{"formula": "hexagonal Zr3CuAl3Ge2", "sg": "P-62m, hexagonal", "case": "Va_Ge^0, calculated in a cell of 27 atoms", "xc": "DFT (LDA)", "average DOS within approximately ±0.4 eV of the Fermi level [states/eV per atom]": 0.563}
{"formula": "SrIrNiZn", "case": "(11-20) film, about 8 Å thick, with Co for the outermost Ir", "xc": "DFT-HSE06", "average DOS within approximately ±0.2 eV of the Fermi level [states/eV per atom]": 0.323, "spin polarization near EF [%]": -5.69, "largest atomic spin magnetic moment [μ_B]": 1.932}
{"formula": "tetragonal LaIrSiP", "sg": "P4/nmm, tetragonal", "xc": "DFT-PBEsol", "average DOS within approximately ±0.4 eV of the Fermi level [states/eV per atom]": 0.349}
{"formula": "rhombohedral Zn3V2O8", "sg": "R-3m, rhombohedral", "xc": "r²SCAN+D3(BJ)-ATM", "volume [A^3/atom]": 10.9}
{"formula": "trigonal TlCrVI6", "sg": "P312, trigonal", "xc": "DFT (LDA)", "magnetic moment [μ_B/atom]": 0.67}
{"formula": "tetragonal Ir5CoAl4 (1 1 0) surface", "sg": "P4/mmm, tetragonal", "case": "t_film = 4.2 Å", "xc": "HISS", "average DOS within approximately ±0.2 eV of the Fermi level [states/eV per atom]": 0.306, "spin polarization near EF [%]": -7.66, "largest atomic spin magnetic moment [μ_B]": 2.420}
{"formula": "B2 RuAl", "case": "Cd_Ru, 1/16 substitution", "xc": "DFT-r2SCAN", "length of lattice vector a [Å]": 2.997, "average distance from the dopant site to its 8 nearest neighbors [Å]": 2.727, "lattice volume change on a per-atom basis [%]": 1.465}
{"formula": "rhombohedral SrNiCu2 (11-20) surface", "sg": "R3m, rhombohedral", "case": "t_film = 6.2 Å", "xc": "DFT-r2SCAN", "surface formation energy [J m⁻²]": 1.20}
{"formula": "Ta3NbC2N2", "sg": "P3m1", "case": "neutral N vacancy (next to 1 Nb and 3 Ta), 32-atom cell, from the pure elements", "xc": "DFT (LDA)", "remark": "doubtful: it includes the strain energy of another functional's geometry", "formation energy [eV]": 3.58}
{"formula": "Hg5O4Cl2", "sg": "Ibam", "case": "neutral O interstitial, 44-atom cell", "xc": "GW (G0W0 from PBEsol)", "calculated largest eigenvalue gap in the neighborhood of the Fermi level [eV]": 0.941, "calculated HOMO-LUMO gap [eV]": 0.941}
{"formula": "monoclinic Ta2Nb2Ru5Co", "sg": "Cm, monoclinic", "xc": "DFT-PBEsol", "enthalpy of formation [eV/atom]": -0.25}
{"formula": "orthorhombic Mg5Rh6Bi (0 1 0) surface", "sg": "Cmmm, orthorhombic", "case": "t_film = 19.8 Å", "xc": "N12", "calculated bandgap energy [eV]": 0.00}
{"formula": "orthorhombic Zr2NbCo4Ge4", "sg": "Imm2, orthorhombic", "xc": "HISS", "remark": "doubtful: it includes the strain energy of another functional's geometry", "energy relative to the composition-weighted average of Nb3Co4Ge4 and Zr3Co4Ge4 in their Immm forms [meV/atom]": -1.081}
{"formula": "Ba2TaN3", "sg": "C2/c", "case": "(001) surface, 19.7 Å film", "xc": "rev-vdW-DF2", "ionization energy [eV]": 3.70}
{"formula": "tetragonal Sc4SiPS2 (1 0 0) surface", "sg": "I-4m2, tetragonal", "case": "t_film = 10.5 Å", "xc": "DFT-r2SCAN", "work function Φ [eV]": 3.64}
{"formula": "Y3FeAg", "case": "(010)-oriented slab, thickness t ≈ 8 Å (ordered-cell indices), Zn substitution at the outermost Ag sites", "xc": "DFT-HSE06", "average DOS within approximately ±0.2 eV of the Fermi level [states/eV per atom]": 0.750}